Calculated properties

compound  space group  system  theory  remark  result
Ga on As's site near the interface of Al2O3 on cation-terminated In0.5Ga0.5As(001)  -  5.0 Å into the In0.5Ga0.5As from interface 1, the upper cation-terminated (001) face of In0.5Ga0.5As against Al2O3, at a site bonded to 2 Ga + 2 In, Fermi level at the VBM of In0.5Ga0.5As, against α-Ga and grey As  DFT-HSE06  one site in one model; a hybrid's energy for a metal is a doubtful reference; not checked against measurements  formation energy (charge 0) 2.20 eV; formation energy (charge -1) 2.63 eV; formation energy (charge -2) 3.39 eV
Si(100)-(2×1), with one H on each dimer atom  -  reaction Si-H* + Ge(NMe2)4 → Si-Ge(NMe2)3* + HNMe2 (ligand exchange on a hydrogen-ended surface), 1.18 nm² cell  r2SCAN+rVV10  -  zero-point correction to the activation barrier (from the adsorbed state) 0.13 eV; zero-point correction to the transition-state energy (relative to the separated reactants) 0.14 eV; zero-point correction to the adsorption energy before reaction 0.01 eV; zero-point correction to the reaction energy (from the separated reactants to the separated products) 0.08 eV
gaseous Zn(NHMe)2  -  name: bis(methylamido)zinc  G0W0@ωB97X-D3(BJ)//ωB97X-D3(BJ)  not checked against measurements  binding energy of occupied level 8 (counted from the highest, with levels of like energy grouped) 15.5 eV; binding energy of occupied level 9 (counted from the highest, with levels of like energy grouped) 16.8 eV; binding energy of occupied level 10 (counted from the highest, with levels of like energy grouped) 16.9 eV; binding energy of occupied level 11 (counted from the highest, with levels of like energy grouped) 17.3 eV; binding energy of occupied level 12 (counted from the highest, with levels of like energy grouped) 21.2 eV; binding energy of occupied level 13 (counted from the highest, with levels of like energy grouped) 21.3 eV
La on Si's site near the interface of SiO2 on the polar faces of 4H-SiC  -  3.0 Å into the amorphous SiO2 from interface 2, the C face, (000-1), of 4H-SiC against SiO2, at a site bonded to 1 C + 3 O, Fermi level at the VBM of 4H-SiC, against double hcp La and Si  DFT-HSE06  one site in one model; includes a wider rearrangement of the stack; not converged with the cell's size; a hybrid's energy for a metal is a doubtful reference; not checked against measurements  formation energy (charge +1) -0.50 eV
Ge(111):H (1 H per topmost Ge)  -  ordered monolayer of the alkyne C14H26 (Ge-H* + R-C≡CH → Ge-CH=CHR*, R = dodecyl), Γ = 3.61 molecules nm⁻², 1/cell  r2SCAN+rVV10 on rev-vdW-DF2 geometries  not checked against measurements  reaction energy per molecule (from the uncoated surface and the gas, negative if favourable) -2.97 eV
baddeleyite (zirconia)  -  germanium–carbon defect pair (GeZr–CO), charge +4, at a 3-fold site of O, C1 symmetry, atom: the defect's C, with 2 O, 1 Ge and 1 Zr as neighbours  DFT-r2SCAN  -  single-atom (Einstein) wavenumber (stiffest axis, with all other atoms held) 1275 cm-1; single-atom (Einstein) wavenumber (middle axis, with all other atoms held) 1179 cm-1; single-atom (Einstein) wavenumber (softest axis, with all other atoms held) 534 cm-1
bare GaN(10-10) surface  -  reaction Ga(CH3)3(g) → Ga(CH3)2* + CH3* (dissociative adsorption; Ga(CH3)2 goes to the N atom and CH3 to the In atom) at two bonded surface atoms (bare In and bare N), cell cross-section 1.32 nm² parallel to the surface  RPBE//r2SCAN+rVV10  not checked against measurements  adsorption energy before reaction (negative if bound) -0.34 eV; reaction energy (from the separated reactants to the product) -1.53 eV
monoclinic hafnium oxide  No. 14  phosphorus-on-oxygen substitution (PO), threefold-coordinated O site, charge state -1, P displaced off-site on relaxation, free-carrier scattering neglected, defect concentration 1×10²⁰ cm⁻³  PBEsol (partly with r2SCAN force constants) + T-matrix and Boltzmann transport  the same calculation in r2SCAN missed its lab check on dopants that give free carriers; the defect's scattering is probably a little low; the host's anharmonic force constants fit less well than usual  mean phonon-defect scattering rate (1.5 THz) 6.5 ns⁻¹; mean phonon-defect scattering rate (2 THz) 40 ns⁻¹; mean phonon-defect scattering rate (3 THz) 76 ns⁻¹; mean phonon-defect scattering rate (4 THz) 76 ns⁻¹; mean phonon-defect scattering rate (6 THz) 120 ns⁻¹; mean phonon-defect scattering rate (8 THz) 140 ns⁻¹